| Formula | Symmetry | System | Functional | Remark | Result |
|---|---|---|---|---|---|
| LiNbO3-type O₃SnZn | - | uniaxial strain ε = +2% along [112̄0] | MACE-MPA-0 (machine-learned potential) | - | total energy per atom referenced to zero strain 2.980 meV/atom; uniaxial stress (tension positive) 4.121 GPa |
| rock-salt ScN | Fm-3m | +1.5% biaxial strain in the (001) plane | TPSS | - | total energy per atom referenced to zero strain 6.362 meV/atom; avg. in-plane stress (+ = tension) 6.381 GPa |
| Ge₂Sb₂Se₅ | Cm | biaxial ε_∥ = +0.8%, (010) plane | optB88-vdW | - | total energy per atom referenced to zero strain 0.793 meV/atom; avg. in-plane stress (+ = tension) 0.540 GPa |
| GeO₄Sn | Pmn2₁ | +2% biaxial strain in (010), no Poisson relaxation | vdW-DF-cx | - | total energy per atom referenced to zero strain 10.64 meV/atom; avg. in-plane stress (+ = tension) 7.387 GPa |
| RbAgGeF6 | P3m1 | -0.8% uniaxial strain along [0001] | LDA | doubtful: it relaxed to a cell whose proportions differ from the given one's by over 8% | total energy per atom referenced to zero strain 0.066 meV/atom; uniaxial stress (tension positive) -0.223 GPa |
| NbO₈TiV₂ | Cmmm | -1.5% biaxial strain in (001), no Poisson relaxation | PET-OMat-S (machine-learned potential) | - | total energy per atom referenced to zero strain 6.687 meV/atom; avg. in-plane stress (+ = tension) -6.570 GPa |
| GeSb₂SeTe₃ | R3m | -2.25% axial strain along [112̄0] at fixed cross-section | rev-vdW-DF2 | - | total energy per atom referenced to zero strain 3.997 meV/atom; uniaxial stress (tension positive) -1.937 GPa |
| Ti4Pt3NiGe4 | R3m | +1.5% biaxial strain in the (0001) plane | PET-OMat-S (machine-learned potential) | - | total energy per atom referenced to zero strain 6.654 meV/atom; avg. in-plane stress (+ = tension) 4.020 GPa |
| GeTe | - | freestanding sheet, strained -1.5% along both in-plane axes | PET-MAD-S 1.6 (machine-learned potential) | doubtful: it relaxed to a cell whose proportions differ from the given one's by over 8% | total energy per atom referenced to zero strain 2.923 meV/atom; avg. in-plane σ_2D (tension > 0) -0.665 N/m |
| Cs₂HgO₂ | I4/mmm | biaxial ε_∥ = +1%, (001) plane | GGA-PBE | - | total energy per atom referenced to zero strain 0.275 meV/atom; avg. in-plane stress (+ = tension) 0.243 GPa |
| BaSrTi2O6 | Cm | -1% uniaxial strain along [010] | GGA-PBEsol | - | total energy per atom referenced to zero strain 0.934 meV/atom; uniaxial stress (tension positive) -2.384 GPa |
| bcc Fe | Im-3m | -2.4% uniaxial strain along [001] | EAM (force field) | - | total energy per atom referenced to zero strain 2.665 meV/atom; uniaxial stress (tension positive) -2.899 GPa |
| Al4PAs3 | Pmm2 | -1.6% biaxial strain in the (001) plane | SevenNet-l3i5 (machine-learned potential) | - | total energy per atom referenced to zero strain 3.474 meV/atom; avg. in-plane stress (+ = tension) -1.535 GPa |
| HfSi₄Ti₂Zr | Pm | biaxial ε_∥ = +1%, (001) plane | PET-OMat-S (machine-learned potential) | - | total energy per atom referenced to zero strain 2.633 meV/atom; avg. in-plane stress (+ = tension) 2.560 GPa |
| rocksalt MgSe | Fm3̄m | biaxial ε_∥ = +2.4%, (111) plane | GGA-PBE | - | total energy per atom referenced to zero strain 9.227 meV/atom; avg. in-plane stress (+ = tension) 2.858 GPa |
| WS2 | - | sheet, +4% biaxial strain in its plane | r²SCAN | - | total energy per atom referenced to zero strain 51.75 meV/atom; avg. in-plane σ_2D (tension > 0) 6.640 N/m |
| Ga2Al2BP5 | R3m | -1.5% uniaxial strain along [11-20] | PET-OMat-S+D3(BJ) (machine-learned potential) | - | total energy per atom referenced to zero strain 1.836 meV/atom; uniaxial stress (tension positive) -2.117 GPa |
| Bi₂Sb₂Se₃Te₃ | Pm | biaxial ε_∥ = -1%, (001) plane | PET-MAD-S 1.6+D3(BJ) (machine-learned potential) | - | total energy per atom referenced to zero strain 1.156 meV/atom; avg. in-plane stress (+ = tension) -0.605 GPa |
| Cd₃SeTe₂ | Imm2 | +2.25% biaxial strain in (001), no Poisson relaxation | GGA-PBEsol | doubtful | total energy per atom referenced to zero strain 8.291 meV/atom |
| CdMgO₄Zn₂ | P3m1 | biaxial ε_∥ = +1.5%, (0001) plane | MACE-MPA-0 (machine-learned potential) | - | total energy per atom referenced to zero strain 2.992 meV/atom; avg. in-plane stress (+ = tension) 2.329 GPa |
| AsIMg₂ | R3m | +3% axial strain along [112̄0] at fixed cross-section | SCAN | - | total energy per atom referenced to zero strain 5.155 meV/atom; uniaxial stress (tension positive) 1.726 GPa |
| Ge₃Si₇ | Cm | -2.4% axial strain along [010] at fixed cross-section | SevenNet-l3i5 (machine-learned potential) | - | total energy per atom referenced to zero strain 5.801 meV/atom; uniaxial stress (tension positive) -3.651 GPa |
| AlCV₂ MAX phase | P6₃/mmc | uniaxial strain ε = -1.2% along [112̄0] | SevenNet-l3i5 (machine-learned potential) | - | total energy per atom referenced to zero strain 0.930 meV/atom; uniaxial stress (tension positive) -2.076 GPa |
| SnCdO2 | Cm | -1.5% biaxial strain in the (010) plane | rev-vdW-DF2 | - | total energy per atom referenced to zero strain 2.226 meV/atom; avg. in-plane stress (+ = tension) -1.478 GPa |